Calculated properties

crystal, symmetry, case, functional, remark, maximum zone-center phonon frequency (no LO-TO splitting) [cm-1]
PtCuAl intermetallic, P-3m1, -, EAM (force field), without LO-TO splitting, 282
Al5N2P2As, Imm2, -, r2SCAN, without LO-TO splitting, 596
MoSbBi, I4/mmm, -, r2SCAN+D3(BJ), without LO-TO splitting, 251
Lu2Sn2O7, C2/m, -, r2SCAN, without LO-TO splitting, 906
full-Heusler Fe2GaV, -, -, PBEsol, without LO-TO splitting, 306
ordered Hg0.25Zn0.75Se, R3m, -, Stillinger-Weber (force field), without LO-TO splitting, 329
ordered PbSe0.5Te0.5, Pmm2, +2.4% uniaxial strain along [010], GFN1-xTB (tight binding), without LO-TO splitting, 139
InBr2I, P63/mmc, -, MACE-MPA-0 (machine-learned potential), doubtful: it relaxed to a cell whose proportions differ from the given one's by over 8%; without LO-TO splitting, 200